## adsorbate-free Ta (110) facet, surface Ta atom (bonded to 10 Ta, and to Si of the adsorbate; level with the adsorbate-free surface's top heavy atom) beside reacted SiH3(NiPr2) (split into C6H14NSi (on Ta) and 3 × H (on Ta)), coverage = 0.81/nm2
r²SCAN ΔSCF on r²SCAN+rVV10 geometries results
remark: its lab check passed, but had no case like this; other products may be lower
core-level Ta 4f7/2 binding energy (from the Fermi level, calibrated to one measured line): 21.68 eV
core-level Ta 4f7/2 binding-energy shift (relative to the substrate's own line): 0.11 eV
initial-state part of the Ta 4f7/2 shift (relative to the substrate's own line): 0.14 eV
final-state (screening) part of the Ta 4f7/2 shift (relative to the substrate's own line): -0.03 eV

## amorphous Ta2O5 bearing 4.7 OH groups per square nanometer, Ta atom (in C8H20N2OTa; bonded to 2 N and O, and to O of the surface) of the adsorbed product of the step O-Ta(NtBu)(NEt2)2* + H2O → O-Ta(NtBu)(NEt2)(OH)* + HNEt2 (earlier: Ta(NtBu)(NEt2)3 binds at O-H and loses NEt2 as HNEt2), coverage = 0.79/nm2
r²SCAN ΔSCF on r²SCAN+rVV10 geometries results
remark: its lab check passed, but had no case like this; one small patch, and a learned potential made the glass; the surface is metastable, as it has a lower form; its calibration, in a metal, may not carry over; the product may have lower forms; less sure for a transition metal in a compound
core-level Ta 4f7/2 binding energy (from the vacuum level of the adsorbate-free surface, calibrated to one measured line): 29.55 eV

## clean, distorted cubic TaN(100) surface, surface Ta atom (bonded to 5 N, and to N of the adsorbate; 0.5 Å below the adsorbate-free surface's top heavy atom; one of 3 alike) beside intact adsorbed Hf(NMe2)4, coverage = 0.65/nm2
PBEsol ΔSCF on r²SCAN+rVV10 geometries results
remark: its lab check passed, but had no case like this; the thin slab distorts; the surface is metastable, as it has a lower form; the slab is probably too thin, so it may be 0.4 eV off; its calibration, in a metal, may not carry over
core-level Ta 4f7/2 binding energy (from the Fermi level, calibrated to one measured line): 23.74 eV

## amorphous InGaZnO4 bearing 6.9 OH groups per square nanometer, Ta atom (in C8H19N2Ta; bonded to 2 N, and to 3 O of the surface) of the adsorbed product of the step O-H* + O-Ta(NtBu)(NEt2)2* → (O)2Ta(NtBu)(NEt2)* + HNEt2 (earlier: Ta(NtBu)(NEt2)3 binds at O-H and loses NEt2 as HNEt2), coverage = 0.86/nm2
HSE06 ΔSCF on r²SCAN+rVV10 geometries results
remark: its lab check passed, but had no case like this; one small patch, and a learned potential made the glass; the surface is metastable, as it has a lower form; its calibration, in a metal, may not carry over; the product may have lower forms; less sure for a transition metal in a compound
core-level Ta 4f7/2 binding energy (from the vacuum level of the adsorbate-free surface, calibrated to one measured line): 28.71 eV

## adsorbate-free β-Ga2O3(010), Ta atom (in Cl4Ta; bonded to 4 Cl, and to 2 O of the surface) of reacted TaCl5 (split into Cl4Ta (on Ga and O) and Cl (on Ga)), coverage = 0.73/nm2
r²SCAN ΔSCF on r²SCAN+rVV10 geometries results
remark: its lab check passed, but had no case like this; the surface is metastable, as it has a lower form; its calibration, in a metal, may not carry over; other products may be lower; less sure, as electrons probably drifted into a level that the hole pulls down; less sure for a transition metal in a compound
core-level Ta 4f7/2 binding energy (from the vacuum level of the adsorbate-free surface, calibrated to one measured line): 32.47 eV

## hydroxylated monoclinic HfO2(001) surface (7.6 bridging OH/nm²), Ta atom (in C12H29N3Ta; bonded to 3 N, and to 3 O of the surface) of the adsorbed product of the step O-H* + Ta(NtBu)(NEt2)3 → O-Ta(NtBu)(NEt2)2* + HNEt2, coverage = 0.95/nm2
r²SCAN ΔSCF on r²SCAN+rVV10 geometries results
remark: its lab check passed, but had no case like this; its calibration, in a metal, may not carry over; the product may have lower forms; less sure for a transition metal in a compound
core-level Ta 4f7/2 binding energy (from the vacuum level of the adsorbate-free surface, calibrated to one measured line): 29.31 eV